Sr2Ca (R-3m)
functional: PBEsol
room-temperature resistivity: 30.5 μΩ-cm